Computed values

α-cristobalite SiO2(101) surface with 4.9 single silanols/nm², etch step (*O)3Hf(OH) + HCl(g) → (*O)3HfCl + H2O(g) (HCl replacing OH; Hf in place of the reacting Si atom), simulation cell of 1.63 nm² by HSE06-D3(BJ)//r2SCAN+rVV10 with a ωB97M-V cluster correction (remark: r2SCAN+rVV10 missed its lab check on barriers; a higher saddle may lie on the way; the saddle covers only a later part of the step) -> forward barrier from the starting geometry of the path 0.60 eV, transition-state energy relative to the separated reactants -0.91 eV, overall energy barrier (largest increase from any state to a subsequent one, including desorption) 1.10 eV
InGaZnO4 in the amorphous state, O atom (bonded to 2 In and 1 Zn; 2.89 Å from the defect) at an O vacancy (charge +2; the missing O was bonded to 1 In, 1 Ga and 2 Zn; nearest metals Zn at 1.9 Å, Ga at 2.1 Å, Zn at 2.5 Å, In at 3.0 Å and Ga at 3.1 Å) by r²SCAN (remark: such values missed their lab check; a learned potential made the glass) -> C_Q(¹⁷O) 4.86 MHz, quadrupolar asymmetry 0.89